With r²SCAN, we obtain for Zr4Ru3Pd (space group Pmmm) a plasma energy of 4.64 eV, a v_F,rms of 4.82 ×10⁵ m/s, a product of resistivity and mean free path of 11.8 ×10⁻¹⁶ Ω m², a lowest Drude plasma frequency of 4.06 eV, a max. plasma freq. of 5.12 eV and a product of resistivity and electron mean free path along the most favourable axis of 9.82 ×10⁻¹⁶ Ω m².